Simulation summary

Q: What does HSE06 at r²SCAN's lattice give for a substitutional Zr impurity at the Al site next to a substitutional C impurity at the O site in sapphire (aluminium oxide) (defect charge +1, C1 point symmetry)?
A: The C–O bond length at the defect (80-site supercell, single k-point) is 1.649 Å.